First-principles data

Calculations on RuIn3 (P42/mnm) (+1% biaxial strain in the (110) plane) with HSE06 yield a calculated bandgap energy of 0.56 eV.
Calculations on Mn2CoPt2Pd3 (Amm2) with r2SCAN yield a mean atomic volume of 14.6 A^3/atom.
With EAM (force field), we obtain for Mg5Zr4 (I4/mmm) ((110) in-plane biaxial strain of -2%) an elastic strain energy of 5.379 meV/atom and an average in-plane stress (tensile positive) of -2.073 GPa.
Calculations on MnFePt3Ni3 (C2/m) with SevenNet-0 (machine-learned potential) (remark: without LO-TO splitting) yield a highest optical phonon frequency at Γ of 221 cm-1.
Calculations on TiSn2SSe5 (P3m1) with evGW0@r²SCAN yield a calculated minimum direct band gap of 1.596 eV.
With PET-OMAD-S (machine-learned potential), we obtain for BAl3PSb3 (R3m) an E_f of 0.23 eV per atom.
Calculations on La4SbP2S (P2/m) with HSE06 (remark: without LO-TO splitting) yield a highest optical phonon frequency at Γ of 261 cm-1.
Calculations on C3H5NTe2 (P-1) with rVV10 (remark: doubtful) yield a m_h* (harmonic average over directions) of 2.167 m_0.
Calculations on Na2HgF6 (Fm-3m) with PET-MAD-S 1.6 (machine-learned potential) yield a mean atomic volume of 14.2 A^3/atom.
Calculations on TaRuFeIn (F-43m) with r2SCAN yield an E_f of -0.11 eV per atom.
Calculations on La2LuScO6 (P-6m2) with SevenNet-0 (machine-learned potential) yield a mean atomic volume of 19.3 A^3/atom.
Calculations on ordered IrAl0.5In0.5 (P-3m1) with r2SCAN yield an electronic density of states near the Fermi level (within about 0.4 eV) of 0.386 states/eV per atom.
Calculations on h-ditungsten trinitride with r²SCAN+D3(BJ) yield an electronic density of states near the Fermi level (within about 0.2 eV) of 0.354 states/eV per atom.
Calculations on C10H16N2S2 (P-1) (under 1 GPa) with HSE06+D3 yield a calculated bandgap energy of 3.46 eV.
Calculations on ordered CsAl0.5Ga0.5C2O6 (P-1) with GW (G0W0 from HSE06) yield a calculated bandgap energy of 7.51 eV.
With HSE06+D3, we obtain for C6H4F8N2O6 (P-1) (-1.5% strain applied along the [100] axis) a lattice parameter a of 4.942 Å, a b lattice parameter of 6.346 Å, a cell parameter along the c axis of 8.996 Å, a theoretical density of 2.112 g cm⁻³, a mean NN distance of 1.260 Å and a min. O–1NN distance of 1.199 Å.